Simulation summary

With DFT (r2SCAN), we obtain for La3Pd2Cu9 [Immm] a calculated band gap of 0.00 eV.
With hybrid DFT (HSE06), we obtain for KAlSb4 [Pnma, No. 62] a calculated band gap of 0.71 eV.